Simulation summary

r2SCAN+rVV10 predicts that Nb3B2 [P-3m1] has a plasma frequency along a of 4.26 eV, a plasma frequency along b of 4.26 eV, a plasma frequency along c of 3.21 eV and a highest plasma frequency of any direction of 4.26 eV.